Calculated properties

crystal; space group; functional; permittivity at 633 nm (ε1); permittivity at 633 nm (ε2)
tetragonal InScY2N; P4/mmm, No. 123; DFT-r2SCAN; 7.7; 28